Simulation summary

monoclinic AgO (P2/m, #10) by r²SCAN -> crystallographic density Dx 7.43 g cm⁻³, energy relative to competing phases 19 meV atom⁻¹, cohesion energy 2.99 eV/atom, electronic density of states at the Fermi level N(EF) 0.39 per eV per atom; vs lab value: AgO (P21/c): density = 7.44 g/cm³ (298 K)
tetragonal YZrN₂ (P4/mmm, #123) by r²SCAN -> crystallographic density Dx 6.55 g cm⁻³, energy relative to competing phases 60 meV atom⁻¹, cohesion energy 6.76 eV/atom, electronic density of states at the Fermi level N(EF) 0.21 per eV per atom